With DFT-PBEsol, we obtain for Hf4Cr2ZnCd (Pmmm) (1 + 1 superlattice) a heat of formation of -0.01 eV per atom.
With DFT-r2SCAN, we obtain for Hf2Fe7 (C2/m, monoclinic) (remark: doubtful: it includes the strain energy of another functional's geometry) a heat of formation of -0.13 eV per atom.
Calculations on Y2SeSF2 (P2/c, monoclinic) ((2+2) SL) with PET-MAD-S 1.6 (machine-learned potential) yield a heat of formation of -3.24 eV per atom.
Calculations on Ir2Co3 (I4/mmm, tetragonal) with PET-OMat-S (machine-learned potential) yield a heat of formation of 0.05 eV per atom.
With DFT-r2SCAN, we obtain for ordered Ga0.5Al0.5O (R-3m, rhombohedral) a heat of formation of -2.46 eV per atom.
Calculations on CsRbCd2SbBi (Pmm2) (1 + 1 superlattice) with LAK (remark: doubtful: it includes the strain energy of another functional's geometry) yield a heat of formation of -0.45 eV per atom.
With r2SCAN-L, we obtain for HfTiGe (P4/mbm, tetragonal) ((1+1) SL) (remark: doubtful: it includes the strain energy of another functional's geometry) a heat of formation of -0.57 eV per atom.
With DFT-PBEsol, we obtain for CsAuSe (Cmcm, orthorhombic) a heat of formation of -0.71 eV per atom.
With MS1, we obtain for NdYGa4Sb2 (P4/mmm, tetragonal) ((1+1) SL) (remark: doubtful: it includes the strain energy of another functional's geometry) a heat of formation of -0.58 eV per atom.
With r2SCAN+D3(BJ), we obtain for Zr2MoWSe8 (Pm) (1 + 1 superlattice) a heat of formation of -0.94 eV per atom.
Calculations on ordered Cs0.5Na0.5ZnAs0.5P0.5 (P4mm, tetragonal) ((1+1) SL) with DFT-PBEsol yield a heat of formation of -0.39 eV per atom.
Calculations on ordered Zr0.5Ti0.5Cl2Br2 (P-1, triclinic) ((2+2) SL) with r2SCAN+D3(BJ) yield a heat of formation of -1.85 eV per atom.
Calculations on NbNiGe (Pnma, orthorhombic) with MS-PBEl (remark: doubtful: it includes the strain energy of another functional's geometry) yield a heat of formation of -0.58 eV per atom.
Calculations on V2RuPt (Pmmm, orthorhombic) ((2+2) SL) with DFT-r2SCAN yield a heat of formation of -0.38 eV per atom.
With rev-vdW-DF2, we obtain for MgSiSb2 (I-42d) (remark: doubtful: it includes the strain energy of another functional's geometry) a heat of formation of -0.02 eV per atom.
Calculations on Y2Pt2NiPdIn2 (P3m1) (2 + 2 superlattice) with DFT-HSE06 (remark: doubtful: it includes the strain energy of another functional's geometry) yield a heat of formation of -0.95 eV per atom.
With DFT-PBEsol, we obtain for rutile SnO2 (P42/mnm) a heat of formation of -1.74 eV per atom. In experiments on it, the formation enthalpy is -580.7 kJ/mol (tetragonal, 298 K).
Calculations on CVMo (P3m1, trigonal) ((1+1) SL) with DFT-PBEsol yield a heat of formation of -0.36 eV per atom.
With DFT-PBEsol, we obtain for SrPt2Sb2 (P4/nmm, tetragonal) a heat of formation of -0.77 eV per atom.
Calculations on USbTe (P4/nmm) with DFT-HSE06 (remark: doubtful: it includes the strain energy of another functional's geometry) yield a heat of formation of -1.11 eV per atom.
Calculations on ordered Ti3Ta0.5Nb0.5 (Pmm2, orthorhombic) ((1+1) SL) with LAK (remark: doubtful: it includes the strain energy of another functional's geometry) yield a heat of formation of 0.08 eV per atom.
With MS1, we obtain for Zr2FeZn (P4/mmm) a heat of formation of -0.30 eV per atom.
Calculations on Ta4ReWMnCr (Pmm2, orthorhombic) ((1+1) SL) with DFT-r2SCAN yield a heat of formation of -0.14 eV per atom.
With optB86b-vdW, we obtain for VMoNi4 (Pmmm, orthorhombic) ((1+1) SL) a heat of formation of -0.18 eV per atom.
Calculations on YLuCr2O8 (I-4m2) (1 + 1 superlattice) with DFT-PBEsol yield a heat of formation of -2.68 eV per atom.
Calculations on Pb5SnS6 (P4/mmm, tetragonal) with DFT (LDA) yield a heat of formation of -0.59 eV per atom.
With PET-OMat-S (machine-learned potential), we obtain for Ba2PtCu (R3m, rhombohedral) a heat of formation of -0.44 eV per atom.
With DFT-r2SCAN, we obtain for Sc3Sb2Te (P-3m1, trigonal) a heat of formation of -1.22 eV per atom.
Calculations on MnNiSeS (Pmm2, orthorhombic) ((3+3) SL) with rev-vdW-DF2 yield a heat of formation of -0.46 eV per atom.
Calculations on Ti3V3MoFe (R-3, rhombohedral) ((2+2) SL) with LAK (remark: doubtful: it includes the strain energy of another functional's geometry) yield a heat of formation of 0.20 eV per atom.
With r2SCAN+D3(BJ), we obtain for a two-dimensional crystal of ErHCl a heat of formation of -1.79 eV per atom.
Calculations on CdInSbSe (R3m) with MS2 (remark: doubtful: it includes the strain energy of another functional's geometry) yield a heat of formation of -0.30 eV per atom.